First-principles data

Calculations on P(Se) in 2H-tungsten diselenide (2H phase, experimental lattice constants, charge state 0, C_3v symmetry) with DFT (PBEsol) yield an interatomic distance d_P–W from the defect P, averaged over 3 adjacent W atoms of 2.411 Å.